Computed values

* CsMgTlCl6 (P312), (11-20) surface, 9.9 Å film: HISS+SOC ionization energy 8.47 eV
* (110) Zr₂MnIn₂Se₆ surface (No. 12), t_film = 10.9 Å: HLE16 ionization energy 6.22 eV